DFT results

At the r2SCAN+rVV10 with HSE06 band edges level, hexagonal CdSe (10-10)/BaZrO3 (100) shows a valence offset (film less substrate) of 1.18 eV and a conduction offset (film less substrate) of -2.05 eV. At the HSE06 with spin–orbit coupling level, the Zn0.3125Cd0.6875Se0.6875Te0.3125–Hg0.5Cd0.5Se heterointerface, (001) orientation, at the in-plane lattice constant of GaSb shows an electron barrier from the first layer into the second of -0.871 eV, a hole barrier from the first layer into the second of 0.0988 eV, a theoretical first layer's gap of 1.28 eV and a theoretical second layer's gap of 0.511 eV. According to r2SCAN with HSE06 band edges, a Mg gate on a-HfSiO4 (remark: a learned potential made the glass; doubtful) has a hole barrier of 5.16 eV. According to r2SCAN+rVV10 with HSE06 band edges, SrN6 (113)/GaSb (110) has a valence offset (film less substrate) of -2.66 eV and a conduction offset (film less substrate) of 1.64 eV. According to r2SCAN+rVV10, cubic indium monophosphide [F-43m, No. 216] has a shear modulus of 34 GPa and a Young's modulus of 88 GPa. When it is measured, the shear modulus is 34 GPa and the Young's modulus is 93.8 GPa (zincblende, isotropic polycrystal average). According to r2SCAN+rVV10, Fm-3m CaO(100) on Cm AlGa3N4(010) [wurtzite (11-20)] has a work of separation of 0.911 J/m², a shortest distance across of 1.83 Å and an interface dipole of -2.11 eV. At the r2SCAN+rVV10 with HSE06 band edges level, NaBr (110)/InGa3N4 (010) [wurtzite (11-20)] shows a valence offset (film less substrate) of -1.85 eV and a conduction offset (film less substrate) of 1.30 eV. According to r2SCAN+rVV10, Cmcm Pd3Te2(110) on R-3m Y2C(10-14) has a work of separation of 2.86 J/m², a shortest distance across of 2.15 Å and a contact potential of 2.10 eV.